At the DFT-LDA level, Ti₃Co₂Ga₃(101̄0) in P6̄2m, no. 189 (22.8 Å film) (remark: doubtful: it includes the strain energy of another functional's geometry) shows a γ_surf of 2.64 J/m2. At the GGA-PBEsol level, the (001) surface of Ba4Bi2S in C2/m (8.4 Å film) shows a γ_surf of 0.43 J/m2. At the r²SCAN+SOC level, AuAlS₂(001) in C2/c, no. 15 (11.7 Å film) shows a γ_surf of 0.37 J/m2. At the r2SCAN meta-GGA level, HfTaAg(110) in P4/nmm, no. 129 (14.4 Å film) shows a γ_surf of 1.91 J/m2.